rock-salt zirconium carbide, on the r2SCAN structure / RPA / cohesive energy (E_c) 7.52 eV atom⁻¹ [experiment: cohesive energy 360 kcal/mol]
arsenic triiodide (R-3, #148), on the r2SCAN+rVV10 structure / diffusion Monte Carlo / cohesive energy (E_c) 1.84 eV atom⁻¹ [experiment: cohesive energy 1.76 eV per atom (heats of formation)]
ZrSi2 (Cmcm) / r2SCAN / cohesive energy (E_c) 5.67 eV atom⁻¹
rock-salt lanthanum monosulfide (Fm-3m, #225) / r2SCAN+rVV10 / cohesive energy (E_c) 6.12 eV atom⁻¹ [experiment: cohesive energy 281 kcal/mol (298 K)]
B2 RhY / r2SCAN+rVV10 / cohesive energy (E_c) 5.95 eV atom⁻¹
cesium metavanadate (Pbcm, #57) / r2SCAN+rVV10 / cohesive energy (E_c) 5.44 eV atom⁻¹
ZnWO4 (P2/c) / r2SCAN / cohesive energy (E_c) 5.61 eV atom⁻¹
cubic cadmium fluoride / r2SCAN / cohesive energy (E_c) 3.41 eV atom⁻¹ [experiment: cohesive energy 229.8 kcal/mol, or 3.322 eV per atom]
rock-salt AgBr (Fm-3m), on the r2SCAN structure / RPA / cohesive energy (E_c) 2.41 eV atom⁻¹ [experiment: cohesive energy 2.55 eV per atom]
α-diniobium carbide (Pnma, #62), on the r2SCAN structure / RPA / cohesive energy (E_c) 7.61 eV atom⁻¹ [experiment: Nb2C (hexagonal, P63/mmc): cohesive energy 8.1 eV per atom (atomization energy from thermochemical data at 298 K)]
Heusler Ni2MnSn (Fm-3m) / r2SCAN / cohesive energy (E_c) 4.19 eV atom⁻¹
cubic spinel cadmium indate / r2SCAN / cohesive energy (E_c) 4.14 eV atom⁻¹
hexagonal P4O10 (R3c) / r2SCAN / cohesive energy (E_c) 5.07 eV atom⁻¹ [experiment: cohesive energy 4.9512 eV per atom (hexagonal, 0 K)]
Sn2Rh (I4/mcm, #140) / r2SCAN+rVV10 / cohesive energy (E_c) 4.65 eV atom⁻¹
2H-gallium(II) sulfide, on the r2SCAN+rVV10 structure / diffusion Monte Carlo / cohesive energy (E_c) 3.78 eV atom⁻¹
molybdenum (Im-3m, #229) / r2SCAN+rVV10 / cohesive energy (E_c) 6.00 eV atom⁻¹ [experiment: cohesive energy 6.81 eV per atom (bcc)]
tin(IV) fluoride (I4/mmm, #139), on the r2SCAN+rVV10 structure / diffusion Monte Carlo / cohesive energy (E_c) 4.08 eV atom⁻¹ [experiment: cohesive energy 3.69 eV per atom (heats of formation)]
sodium triborate (P21/c, #14) / r2SCAN / cohesive energy (E_c) 6.32 eV atom⁻¹
lacunar spinel V4GaSe8 (F-43m, #216) / r2SCAN+rVV10 / cohesive energy (E_c) 4.34 eV atom⁻¹
Sb2O5 (C2/c) / r2SCAN / cohesive energy (E_c) 4.17 eV atom⁻¹ [experiment: cohesive energy 4.2 eV per atom]
LiNb3O8 (P21/c) / r2SCAN / cohesive energy (E_c) 6.50 eV atom⁻¹
B20 chromium monosilicide / r2SCAN / cohesive energy (E_c) 4.24 eV atom⁻¹
Mg3Al2Si3O12 (Ia-3d) / r2SCAN / cohesive energy (E_c) 6.12 eV atom⁻¹
ThSi (Pnma) / r2SCAN / cohesive energy (E_c) 6.02 eV atom⁻¹
BeBr2 (Ibam), on the r2SCAN+rVV10 structure / AFQMC / cohesive energy (E_c) 3.32 eV atom⁻¹ [experiment: cohesive energy 3.13 eV per atom (heats of formation)]
NaB15 (Imma, #74) / r2SCAN / cohesive energy (E_c) 5.93 eV atom⁻¹
inverse spinel cobalt ferrite (Imma, #74) / r2SCAN / cohesive energy (E_c) 5.18 eV atom⁻¹
chalcopyrite copper iron sulfide / r2SCAN / cohesive energy (E_c) 4.15 eV atom⁻¹
spinel zinc gallate (Fd-3m, #227) / r2SCAN+rVV10 / cohesive energy (E_c) 4.80 eV atom⁻¹
thorium oxytelluride (P4/nmm, #129) / r2SCAN (remark: it relaxed far from the starting structure) / cohesive energy (E_c) 6.58 eV atom⁻¹
wurtzstannite copper cadmium germanium sulfide / r2SCAN / cohesive energy (E_c) 3.58 eV atom⁻¹
hcp Hf (P63/mmc) / r2SCAN / cohesive energy (E_c) 6.36 eV atom⁻¹ [experiment: cohesive energy 148.5 kcal/mol (298 K)]